First-principles data

formula, system, method, remark, unrelaxed removal energy of neutral F (all atoms fixed) [eV]
"initially bare Si(100), with buckled dimers (p(2×2)), then modified (added F: 5.1 per nm²)", "recoil ejection of F from the surface, kick along the outward normal to the F atom, which has 1 F-Si bond to the surface and is outermost, 1.18 nm² cell at 0 K", r2SCAN+rVV10 on r2SCAN geometries, the same calculation in r2SCAN missed its lab check on differences between elements' cohesive energies, 5.76